{"formula": "Li2ZnSi4", "sg": "I-4", "xc": "DFT (r2SCAN)", "remark": "without LO-TO splitting", "ω_max(Γ) [cm^-1]": 458}
{"formula": "ZrH2Si2O5", "sg": "C2", "xc": "r2SCAN+D4", "remark": "without LO-TO splitting", "ω_max(Γ) [cm^-1]": 2226}
{"formula": "KCrCl3", "sg": "C2/c", "xc": "PBEsol+U", "remark": "without LO-TO splitting", "ω_max(Γ) [cm^-1]": 309}
{"formula": "BeF2", "sg": "I-4m2", "xc": "DFT (r2SCAN)", "remark": "without LO-TO splitting", "ω_max(Γ) [cm^-1]": 948}
{"formula": "monoclinic calcium bromide", "sg": "C2/c, #15", "xc": "DFT (r2SCAN)", "remark": "without LO-TO splitting", "ω_max(Γ) [cm^-1]": 221}
{"formula": "rhombohedral cesium gold arsenide Cs3Au3As2", "sg": "R-3m, #166", "xc": "r2SCAN+rVV10", "remark": "without LO-TO splitting", "ω_max(Γ) [cm^-1]": 219}
{"formula": "cubic strontium lead sulfide SrPb3S4", "sg": "Pm-3m, #221", "xc": "r2SCAN+rVV10", "remark": "without LO-TO splitting", "ω_max(Γ) [cm^-1]": 221}
{"formula": "monoclinic ScC2O4Br3", "sg": "C2/m, #12", "xc": "r2SCAN+rVV10", "remark": "without LO-TO splitting", "ω_max(Γ) [cm^-1]": 2420}